## NiCuAl2 in Fm-3m, Li substituting for Cu, 1 in 8
HSE06 results
remark: doubtful: it includes the strain energy of another functional's geometry
substitution energy: 0.1 eV

## B2La3Rh9Sb in P-3m1, #164, Cl substitutional on B, 1 in every 4 substituted
r²SCAN results
substitution energy: 1.8 eV

## Al2C5Hf2Zr2 in Cm, #8, Si substitutional on Al (4-fold site), 1 in every 6 substituted
SevenNet-l3i5 (machine-learned potential) results
substitution energy: 0.4 eV

## CdHg3SeTe3 in Amm2, #38, In substitutional on Hg (next to 1 Se and 3 Te), 1 in every 12 substituted
PBEsol results
substitution energy: 0.0 eV